Calculations on Bi3Ba5 (P63/mcm) (+1% [1-100] uniaxial strain) with PBEsol yield an average strain perpendicular to the loading direction of -0.294 %.

With PBE+D3(BJ), we obtain for Mo3WS8 (P-6m2) (+1.5% [11-20] uniaxial strain) an average strain perpendicular to the loading direction of -0.276 %.

Calculations on Sr2Cu3O4Br2 (I4/mmm) (-1% uniaxial strain along [001]) with PBEsol yield an average strain perpendicular to the loading direction of 0.099 %.

Calculations on Mo2N (R-3m) (+0.75% [0001] uniaxial strain) with PBEsol yield an average strain perpendicular to the loading direction of -0.236 %.

With PBE, we obtain for Ti2SrBaO6 (P4/mmm) (+0.5% [001] uniaxial strain) an average strain perpendicular to the loading direction of -0.125 %.

With PBEsol, we obtain for GaInSc2O6 (R3) (-1% [0001] uniaxial strain) an average strain perpendicular to the loading direction of 0.259 %.

With PBEsol, we obtain for NbWIr6 (P-6m2) (-2% uniaxial strain along [0001]) an average strain perpendicular to the loading direction of 0.519 %.

With PBEsol, we obtain for Y2PCl3 (P4/mmm) (+1% uniaxial strain along [110]) an average strain perpendicular to the loading direction of -0.226 %.

With PBEsol, we obtain for Cu2InGaO4 (P-3m1) (+1% uniaxial strain along [0001]) an average strain perpendicular to the loading direction of -0.390 %.

With PBEsol, we obtain for Nd2Li3Ag (R-3m) (+3% uniaxial strain along [0001]) an average strain perpendicular to the loading direction of -0.775 %.

With PBEsol, we obtain for RuCoNiSi6 (P3m1) (+1% uniaxial strain along [1-100]) an average strain perpendicular to the loading direction of -0.349 %.

Calculations on hcp Rh (P63/mmc) (+0.5% [0001] uniaxial strain) with PBE yield an average strain perpendicular to the loading direction of -0.158 %.

Calculations on GaIn2PAs2 (P3m1) (+1% [0001] uniaxial strain) with PBEsol yield an average strain perpendicular to the loading direction of -0.223 %.

Calculations on Sn3S5Se (P3m1) (+1.5% [0001] uniaxial strain) with PBE+D3(BJ) yield an average strain perpendicular to the loading direction of -0.130 %.

With PBEsol, we obtain for chalcopyrite BeSnAs2 (I-42d) (+1% uniaxial strain along [110]) an average strain perpendicular to the loading direction of -0.217 %.

With PBE, we obtain for Ga3In4PAs6 (R3m) (-1% [0001] uniaxial strain) an average strain perpendicular to the loading direction of 0.222 %.

Calculations on Ti2CaBaO6 (P4mm) (-1% [110] uniaxial strain) with PBE yield an average strain perpendicular to the loading direction of 0.994 %.

With PBE+D3(BJ), we obtain for BiSb3Te6 (R3m) (+0.5% [1-100] uniaxial strain) an average strain perpendicular to the loading direction of -0.167 %.

With PBEsol, we obtain for ZnMgO2 (R-3m) (-3% [0001] uniaxial strain) an average strain perpendicular to the loading direction of 0.760 %.

Calculations on HfSSe (P3m1) (-3% uniaxial strain along [0001]) with PBE+D3(BJ) yield an average strain perpendicular to the loading direction of 0.228 %.

With PBEsol, we obtain for Co9MoTa2 (R-3m) (-0.8% [0001] uniaxial strain) an average strain perpendicular to the loading direction of 0.196 %.

Calculations on CuPt-ordered GaAlAs2 (R3m) (+1.5% uniaxial strain along [1-100]) with PBE yield an average strain perpendicular to the loading direction of -0.342 %.

With PBE, we obtain for PdPtCo2Si2 (P-4m2) (+3% [001] uniaxial strain) an average strain perpendicular to the loading direction of -0.737 %.

With PBE, we obtain for AlCu (P-6m2) (-0.75% [0001] uniaxial strain) an average strain perpendicular to the loading direction of 0.207 %.

Calculations on Ni5Fe (P-3m1) (-1.2% [0001] uniaxial strain) with PBE yield an average strain perpendicular to the loading direction of 0.290 %.

With PBEsol, we obtain for wurtzite CdS (P63mc) (-1.2% uniaxial strain along [0001]) an average strain perpendicular to the loading direction of 0.395 %.

Calculations on 27R-SiC (R3m) (-0.75% [1-100] uniaxial strain) with PBE yield an average strain perpendicular to the loading direction of 0.108 %.

With r2SCAN, we obtain for Ge2Si (P3m1) (-1% uniaxial strain along [11-20]) an average strain perpendicular to the loading direction of 0.158 %.

Calculations on ZrCeBa2O6 (P4/mmm) (+2.4% [110] uniaxial strain) with PBEsol yield an average strain perpendicular to the loading direction of -0.540 %.

With PBEsol, we obtain for Sn3S2Se (P-3m1) (+1% [11-20] uniaxial strain) an average strain perpendicular to the loading direction of -0.331 %.

Calculations on Li2TaNbO6 (R3) (-2.25% uniaxial strain along [0001]) with PBEsol yield an average strain perpendicular to the loading direction of 0.658 %.

With PBEsol, we obtain for ZrHfO4 (P-4m2) (+3.6% [001] uniaxial strain) an average strain perpendicular to the loading direction of -0.361 %.